Computed values

We ran HSE06 with r²SCAN's spin-orbit shift on MgI2/CdPSe3 bilayer and found that its calculated lower sheet's gap is 2.37 eV and its calculated upper sheet's gap is 4.25 eV.

When a P63/mmc Mg(10-11)/R-3m LaCuO2(01-12) junction is calculated with r²SCAN+rVV10, the shortest distance across is 2.00 Å and the interface dipole is 1.48 eV.

When a C2/m NbAs2(10-1) contact on I4/mcm Ba3TiS5(001) is calculated with r²SCAN+rVV10 with HSE06 band edges (remark: this method failed a lab check: a barrier's change between two metals on one substrate), the electron barrier is 0.850 eV and the hole barrier is 1.35 eV.

When R-3m RbTbSe2(10-11) on I-42d CuAlSe2(110) is calculated with r²SCAN+rVV10 with HSE06 band edges (remark: 4f levels left out), the valence offset (film less substrate) is 0.154 eV and the conduction offset (film less substrate) is 0.383 eV.

We ran HSE06 + spin-orbit coupling on In0.0625Al0.9375N/Al0.625Ga0.375N on GaN(0001) (remark: this method failed a lab check: barrier for holes) and found that its hole barrier from the first layer into the second is -0.168 eV.

We ran r²SCAN+rVV10 on an I4/mcm Cr5B3(001)/I-4 ZnAl2Se4(100) junction (remark: this method failed a lab check: work of separation) and found that its work of separation is 2.14 J/m².

We ran r²SCAN+rVV10 with HSE06 band edges on the Fm-3m MgSe(100)/R-3m CdCN2(01-12) interface and found that its valence offset (film less substrate) is 1.19 eV and its conduction offset (film less substrate) is 0.129 eV.

We ran HSE06 with r²SCAN's spin-orbit shift on BiOCl on In2Se3-tet and found that its calculated lower sheet's gap is 1.50 eV and its calculated upper sheet's gap is 3.51 eV.